Ca7Ag16PdTe16 [C2/m] | HSEsol | formation energy -0.73 eV per atom
Zr5CuGe3 [P63/mcm] | DFT-r2SCAN | formation energy -0.74 eV per atom